## IrSi [Pnma, #62], F bound to the Si vacancy, fluorine with 4 Ir in its first coordination shell
r²SCAN results
remark: rough, from a coarse k-mesh
V$_{rel}$: 0.4 Å³

## alpha-Al2O3 [R-3c], Hf on Al's site next to a vacancy of Al, charge +1, spin 3/2, about C1 symmetry, nucleus: Al with 6 O at 1.83 to 1.96 Å, 3.71 Å from the atom with the most spin
r2SCAN on HSE06 geometries results
remark: the ground state is unsure
e²qQ/h of ²⁷Al: -2.69 MHz
site spin magnetisation (Voronoi-cell integration): -0.010 electrons

## Sn(NMe2)4 adsorbed on bare GaAs(110), not dissociated, surface concentration 0.74E14 cm-2
RPBE-D3//r2SCAN+rVV10 results
remark: the same calculation in r2SCAN+rVV10 missed its lab check; partly dissociated, with a bond stretched by over 18%
ΔE$_{ads}$ (negative means binding): -1.66 eV

## hydrogen interstitial (H_i) in a-In-Ga-Zn-O with In:Ga:Zn = 1:2:1, 171-atom model no. 6
HISS + transition-state theory with r2SCAN prefactors results
remark: a learned potential made the glass; the activation energy is too high, to judge by measurements
log10 of the defect diffusion coefficient in cm²/s at 200 °C, with the Fermi level at the CBM and trapping at charge -1: -12.9

## AlN(10$\bar{1}$0) with one OH on each surface Al atom and one H on each surface N atom, F atom (in F6W; bonded to W; one of 4 alike) of reacted WF6 (turned into F6OW (with O from the slab, on Al)), surface coverage 1.08 nm⁻²
HSE06 ΔSCF on r2SCAN+rVV10 geometries results
remark: not checked against measurements; the surface is metastable, as it has a lower form; other products may be lower
F 1s binding energy shift relative to F bonded to W in gas-phase WF$_{6}$: -3.01 eV

## bare Pt(111), Cl atom (in Cl3Ti; bonded to Ti) of the adsorbed product of the step TiCl4 → TiCl3* + Cl*, coverage 0.94 per nm²
r2SCAN ΔSCF on r2SCAN+rVV10 geometries results
remark: its lab check passed, but had no case like this; the program warned about the relaxation's electronic state; the product may have lower forms
E$_{B}$(Cl 2p3/2) (E$_{F}$ = 0, calibrated to one experimental line): 197.98 eV

## zinc-blende ZnTe, $\mathrm{H_{i}}$, net spin moment: 1 μB for charge 0, 0 μB for charge -1
HSE results
remark: one charge is never the lowest (negative U); such values missed their lab check
lattice relaxation energy in charge state -1, starting from the relaxed structure of charge state 0: 1.71 eV

## α-quartz GeO$_{2}$ [P3$_{1}$21, #152], $\mathrm{Al_{Ge}}$, net spin moment: 1 μB for charge 0, 0 μB for charge -1
HSE results
remark: such values missed their lab check
lattice relaxation energy in charge state 0, starting from the relaxed structure of charge state -1: 0.81 eV
Huang–Rhys factor S for relaxation in charge state 0 from the geometry of charge state -1: 21
effective vibrational energy ħΩ of the charge 0 state along the 0/-1 configuration coordinate: 29 meV
lattice relaxation energy in charge state -1, starting from the relaxed structure of charge state 0: 1.31 eV
Huang–Rhys factor S for relaxation in charge state -1 from the geometry of charge state 0: 30
effective vibrational energy ħΩ of the charge -1 state along the 0/-1 configuration coordinate: 38 meV